Within r2SCAN+rVV10, one Pt atom on free-standing monolayer 1H-WSe2 with one Se vacancy in the upper face (where it lands from above) is found to have a net Bader charge of Pt of -0.56 e, a Hirshfeld magnetic moment of Pt of 0.00 μ_B, a net magnetic moment (spin) of 0 μ_B and a d_min(Pt–W) of 2.60 Å.
A Pt atom (bonded to 9 Pt at 2.73 to 2.83 Å; in the electrode's outer plane) in a stack of amorphous ZrO2 between Pt(111) electrodes was studied in r²SCAN (remark: one small model of the interface), where its topological (Bader) charge of Pt in the ground state equals -0.07 e.
one Pt atom on free-standing pristine monolayer MoS₂ in the 1H phase, under 4% biaxial tension (where it lands) was studied in r2SCAN+rVV10, where its net Bader charge of Pt equals 0.09 e, its Hirshfeld magnetic moment of Pt equals 0.00 μ_B, its net magnetic moment (spin) equals 0 μ_B, its d_min(Pt–S) equals 2.30 Å and its d_min(Pt–Mo) equals 2.65 Å.
amorphous Ta₃₆Si₁₄N₅₀ with one added Pt atom (relaxed from the largest voids, mean over sites) was studied in r²SCAN (remark: a learned potential made the glass), where its Bader effective charge of Pt at the easiest hop's saddle, positive for electron loss equals -1.06 e, its Pt Bader volume in the transition state for the lowest-barrier migration hop equals 22.4 Å3, its atomic magnetic moment of Pt at the saddle of the minimum-barrier hop equals 0.0 μ_B and its shortest interatomic distance to Pt at the saddle point of the minimum-barrier jump equals 2.16 Å.